DFT results

Calculations on an O atom (bonded to 2 In and 2 Zn; 3.14 Å from the defect) at an O vacancy (charge 0; the missing O was bonded to 2 In and 2 Zn; nearest metals Zn at 1.6 Å, Zn at 1.7 Å, In at 2.0 Å, In at 2.3 Å and Ga at 3.3 Å) in amorphous InGaZnO_x (In/Ga/Zn molar ratio 5/1/3) with HSE06 on r²SCAN geometries (remark: such values missed their lab check; a learned potential made the glass; the structure isn't a minimum in HSE06) yield a quadrupole coupling C_Q of ¹⁷O of 2.51 MHz.
Calculations on nickel in an interstitial position in m-hafnium dioxide (net spin 1 μB at charge +1 and 0 μB at charge 0) with hybrid DFT (HSE06) (remark: a lower electronic state was found; other motions may carry the capture; one vibration describes it poorly; the host also self-traps holes; such barriers missed their lab check, and real ones can be far lower) yield a Marcus capture barrier (hole capture at charge 0) of 0.97 eV.
With rev-vdW-DF2, we obtain for CH3CH(CH2)NC(CH2)NCH(CH3)CH3 adsorbed on Ni/Si-terminated NiSi(010) (axes b < a < c) (remark: the surface itself rearranges) a shortest bond from adsorbate C to surface Ni of 2.20 Å, a shortest bond from adsorbate N to surface Si of 1.78 Å, a shortest bond from adsorbate C to surface Si of 1.91 Å, a longest C-C bond length within the adsorbate of 1.54 Å and a longest C-N bond length within the adsorbate of 1.49 Å.
Calculations on the reaction Ru(CO)4* → Ru(CO)3* + CO* on Ru/Si-terminated CsCl-type RuSi(110) precovered with 16.5 Ru per nm² (0.97 nm² cell) with rev-vdW-DF2 (remark: this method missed its lab check on clean surfaces' barriers; the program warned about an electronic state) yield an energy of the transition state relative to the gas-phase reactant of -5.39 eV.
Calculations on diffusion of carbon-site sulfur via carbon vacancies in diamond (carbon) (path: the lowest for long-range travel, charge 0) with DFT (r2SCAN) (remark: this method missed its lab check) yield a migration volume (positive if pressure raises the barrier) of 5.2 Å³, a slope of the migration barrier with tensile biaxial strain in the (001) plane (minimum over orientations) of -420 meV/%, a slope of the migration barrier with tensile biaxial strain in the (001) plane (maximum over orientations) of 62 meV/%, a slope of the migration barrier with tensile strain under uniaxial stress along [110] (minimum over orientations) of -286 meV/% and a slope of the migration barrier with tensile strain under uniaxial stress along [110] (maximum over orientations) of 271 meV/%.
With RPBE//r²SCAN+rVV10, we obtain for the removal of one surface atom as LaCl3(g) on hexagonal La2O3(0001), initially bare, with 5.8 O per nm² each replaced by 2 Cl (1.20 nm² cell) (remark: not checked against measurements; a rebuilt layer, which a real surface needn't reach; an upper bound) a removal energy (at the easiest site found, with any ligands taken from the surface) of 3.75 eV.
With r²SCAN ΔSCF on r²SCAN+rVV10 geometries, we obtain for a surface Ga atom (bonded to 2 As, and to O of the adsorbate; 0.6 Å below the adsorbate-free surface's top heavy atom) beside adsorbed atomic O on pristine GaAs(110) (coverage 0.74 per nm²) (remark: its lab check passed, but had no case like this; a bond of the surface opens) a core-level Ga 2p3/2 binding-energy shift (relative to the substrate's own line) of 0.31 eV, an initial-state part of the Ga 2p3/2 shift (relative to the substrate's own line) of -0.12 eV and a final-state (screening) part of the Ga 2p3/2 shift (relative to the substrate's own line) of 0.43 eV.
Calculations on the rearranged defect originating from H_Al in NiAl (nickel monoaluminide) (space group Pm-3m) with LAK + defect scattering theory (remark: not checked against measurements; a host atom left its site as it relaxed; another form has nearly the same energy) yield a residual resistivity in the dilute limit of 8.94 μΩ cm per at.%.
Calculations on chlorine-assisted activation HI* + Cl* → HCl* + I* on Ru(0001) precovered with 5.9 Cl per nm² (1.02 nm² cell) with harmonic transition-state theory on optB88-vdW//rev-vdW-DF2 (remark: the same calculation in rev-vdW-DF2 missed its lab check on clean surfaces' barriers; the barrier may be too low, as DFT didn't follow the whole path; DFT didn't follow the whole path) yield a log10 of the forward rate constant in s⁻¹ (200 °C, per site at unit coverages) of 5.4, a log10 of the forward rate constant in s⁻¹ (300 °C, per site at unit coverages) of 6.6, a log10 of the forward rate constant in s⁻¹ (400 °C, per site at unit coverages) of 7.4 and a log10 of the backward rate constant in s⁻¹ (300 °C, per site at unit coverages) of 2.9.
Calculations on Sc on Ga's site next to a vacancy of Ga in wurtzite GaN (space group P63mc) (charge -1, spin 1, about Cs symmetry, nucleus: Sc with 4 N at 1.97 to 2.16 Å, part of the defect, 4.56 Å from the atom with the most spin) with PBEsol on HSE06 geometries (remark: not checked against measurements; the sign means little, as η is near 1) yield a quadrupole coupling eQVzz/h of ⁴⁵Sc of 22.7 MHz.
Calculations on W on Zn's site with added H near the interface of amorphous HfO2 on amorphous InGaZn4O7 (0.3 Å into the amorphous HfO2 from interface 1) with TASK (remark: one site in one model; the glass itself may hold the carrier; the passivant doesn't stay bonded at the defect; includes a wider rearrangement of the stack; the same calculation in HSE06 missed its lab check) yield a transition level above valence band of amorphous InGaZn4O7 (+5/+4) of 2.14 eV.
With RPBE//r²SCAN+rVV10, we obtain for the etch step (*N)SiF3 + COF2(g) → *N(COF) + SiF4(g) (COF2 breaking the last Si-N back bond; once the site has reacted with 2 HF; the site also has a dative bond) on β-Si3N4(0001) (NH2: 6.0 nm⁻², NH: 6.0 nm⁻²) (1.50 nm² cell) (remark: not checked against measurements; other bonds change too; the reference surface relaxed to a lower form) a reaction energy (from the separated reactants to the separated products) of -1.32 eV.